First-principles data

compound, space group, system, functional, cell length a [Å], mean distance between the dopant and its 16 nearest neighbours [Å], ΔV/V (per-atom volumes) [%]
MoNi5, #216, "point defect Ti_Mo, sublattice concentration 1/4", DFT-PBEsol, 6.457, 2.720, 0.182